{"formula": "hydroxyl-covered β-Ga₂O₃(010) surface bearing 5.8 terminal and 5.8 bridging OH groups nm⁻²", "case": "reaction O-ZnMe* + H2O → O-Zn(OH)* + CH4 (co-reactant's ligand exchange; following O-H* + ZnMe2 → O-ZnMe* + CH4; the grafted Zn is bonded to one O and two OH of the surface), surface cell area 1.37 nm²", "xc": "r2SCAN+rVV10", "d_Zn-O (new bond, final state) [angstrom]": 1.96}